First-principles data

MACE-MPA-0 (machine-learned potential) run on trigonal BaO6PtTe in P312 finished: bulk modulus K = 89 GPa
DFT (r2SCAN) run on tetragonal Ca2HSb in P4/nmm finished: m_e* = 0.49 m_0
HISS+SOC run on cubic AgNb6Ni in Pm-3 finished: calculated E_g = 0.00 eV
DFT (r2SCAN) run on hexagonal AsSn2Ti6 in P-62m finished: D(E) averaged from about 0.2 eV below to about 0.2 eV above E_F = 0.607 states/eV per atom
DFT (r2SCAN) run on monoclinic BiSbSe3 in Cm (remark: doubtful) finished: harmonic average of the effective mass of holes over crystal directions = 0.993 m_0
hybrid DFT (HSE06) run on tetragonal AgBa2O6Sb in I4/m, -2.4% uniaxial strain parallel to [001] (remark: doubtful: the k-points may have missed a band edge, or a crossing of bands) finished: calculated E_g (direct) = 2.143 eV
AM05 run on trigonal Au4Ga3Sb3 in P3m1 finished: D(E) averaged from about 0.2 eV below to about 0.2 eV above E_F = 0.379 states/eV per atom
DFT-PBEsol run on CaHgPH in P63mc finished: enthalpy of formation = -0.52 eV per atom
DFT-PBEsol run on Ta2Au9Ni in P4/mmm finished: lowest optical-branch frequency at the BZ center (negative for an imaginary mode) = -31.96 cm⁻¹
PBEsol+D3(BJ) run on monoclinic C4H10F4GeS2 in P21/c, at a pressure of 1.5 GPa (remark: doubtful) finished: m_e* = 3.32 m_0
vdW-DF2 run on monoclinic Al3As2InP2 in Pm finished: harmonic average of the effective mass of holes over crystal directions = 0.283 m_0
DFT (r2SCAN) run on Co3NiAl2 in Cm, -0.8% biaxial strain in the (100) plane finished: D(E) averaged from about 0.2 eV below to about 0.2 eV above E_F = 0.632 states/eV per atom, spin polarization around the Fermi energy = -43.07 %, highest spin magnetic moment among all atomic sites = 1.637 μB, elastic strain energy = 0.409 meV/atom, average in-plane stress (tensile positive) = -0.708 GPa